Computed values

When the (100) surface of ScVSn2 (Pmn21) (6.4 Å film) is calculated with LDA, the electron work function is 3.69 eV.

When the (100) surface of WGeSi (Cmmm) (9.3 Å film) is calculated with r²SCAN (remark: doubtful: it includes the strain energy of another functional's geometry), the surface energy σ is 2.07 J m-2.

We ran PBE+D3 on AlB2N2P(100) surface (Imm2) (6.4 Å thick) and found that its calculated Eg is 0.00 eV.

We ran GGA-PBE on C15 LaPt2 (Fd-3m) (remark: doubtful: it includes the strain energy of another functional's geometry) and found that its E_f is -1.06 eV atom⁻¹.

We ran LDA on the (110) surface of RhCuAl2 (P4/mmm) (4.2 Å film) (remark: doubtful: it includes the strain energy of another functional's geometry) and found that its surface energy σ is 1.96 J m-2.

We ran GGA-PBE on the (11-20) surface of CaTlScN2 (R3m) (6.8 Å film) (remark: doubtful: it includes the strain energy of another functional's geometry) and found that its surface energy σ is 1.16 J m-2.

When a neutral vacancy on the germanium sublattice (VGe) (site 4 of 4) in SnSi2Ge3 (Cm) (36-atom simulation cell, with respect to the elemental phases) is calculated with r²SCAN (remark: doubtful), the defect formation enthalpy ΔHf is 3.66 eV.

We ran GGA-PBE on a neutral vacancy on the manganese sublattice (VMn) in cadmium manganese oxide (CdMnO2) (C2/m) (32 atoms per supercell) and found that its average outward relaxation of the first-neighbor shell around the defect is 0.232 angstrom and its largest host-atom relaxation distance is 0.312 angstrom.

We ran GGA-PBEsol on a neutral vacancy on the nitrogen sublattice (VN) (site 2 of 3) in aluminum gallium nitride (Al5GaN6) (P31m) (36 atoms per supercell) and found that its total spin magnetic moment of the cell is 0.998 Bohr magnetons and its max. atomic spin moment ms is 0.041 Bohr magnetons.

We ran LDA on the (0001) face of PbTi3 intermetallic (P6_3/mmc) (7.0 Å thick) and found that its electron work function is 4.44 eV.

We ran r²SCAN+rVV10 on Ti4TaMo2Al9 intermetallic (Pmmm) (remark: doubtful: it includes the strain energy of another functional's geometry) and found that its E_f is -0.35 eV atom⁻¹.

When AgCuClBr(11-20) surface (P3m1) (4.0 Å thick) is calculated with GGA-PBEsol, the CBM depth below vacuum is 3.64 eV.